1. ordered Ga0.75Al0.25N(11-20) surface (space group P3m1, No. 156), slab thickness = 4.7 Å: HSE06@PBE calculated bandgap 2.67 eV; vs measured: Ga0.75Al0.25N (alloy, amorphous): optical gap = 4.1 eV (film, from transmission cutoff near 300 nm, UV-visible transmission)
2. ordered Cs0.5Rb0.5GaS2 (space group C2, No. 5): PBE lattice constant a 7.756 angstrom, unit-cell parameter b 12.02 angstrom, cell length c 5.995 angstrom, crystal density 3.166 g/cm³, average nearest-neighbor distance 2.652 angstrom, lattice angle β of the conventional cell 114.2 degrees
3. titanium monoaluminide(010) surface (space group C2/m, No. 12), slab thickness = 7.3 Å: PBEsol vacuum work function 3.52 eV
4. Al5InAs6(010) surface (space group Cm, No. 8), slab thickness = 18.3 Å: PBEsol surface energy γ 0.81 J m⁻²
5. chromium tetraboride(010) surface (space group Pnnm, No. 58), slab thickness = 8.2 Å: r2SCAN average nearest-neighbor distance 1.759 angstrom, distance between the top and bottom atomic planes of the slab 7.338 angstrom, separation of the closest pair of atoms 1.614 angstrom
6. BaSnF6 (space group R-3), (11-20) surface, 7.6 Å film: PBE calculated bandgap 5.31 eV
7. GaAlO3 (space group Cm, No. 8), neutral antisite aluminum on the gallium sublattice (4-fold site), vs. pure elements, 30 atoms/cell: LAK (remark: doubtful: it includes the strain energy of another functional's geometry) E_form -2.83 eV
8. cubic Laves phase HfW2, tungsten-site vanadium, 1 of 16 replaced: MACE-MPA-0 (machine-learned potential) ΔE_sub 0.13 eV